DFT results

The point defect Mg_In (next to 3 P and 1 Sb) in In3Al3P5Sb (Pm, no. 6) (1/6 substitution) was studied in PET-MAD-S 1.6 (machine-learned potential), where its substitution energy equals -0.29 eV.